DFT results

r2SCAN+rVV10 gives S2Tl2Zn (space group Ibam) a density of 6.99 g/cm³ and a cohesive energy of 3.07 eV/atom.